Calculated properties

CsWBr6 (space group R-3m, #166), biaxially strained by +3% in the (0001) plane / DFT-r2SCAN / volume: 36.7 Å³ per atom
Sc3CoNi2 (space group P4/mmm, #123) / SevenNet-0 (machine-learned potential) / volume: 15.6 Å³ per atom
Ca2AuPd (space group P4/mmm, #123) / DFT-r2SCAN / volume: 22.6 Å³ per atom
Ti5Ta (space group P-62m, #189) / HISS / volume: 17.3 Å³ per atom